crystal	case	functional	remark	harmonic wavenumber [cm-1]
α-cristobalite SiO2(101) with 4.9 single silanols per nm²	band of the Hf-H stretch of HfH bonded to two Cl and two O (one mode per cell) at the reacting site after the step O-HfCl3* + H2 → O-HfHCl2* + HCl (earlier: HfCl4 binds at O-H and loses Cl as HCl), 1.6 nm² cell	HSE06-D3(BJ)	such values missed their lab check in r2SCAN+rVV10; the product may have lower forms	1693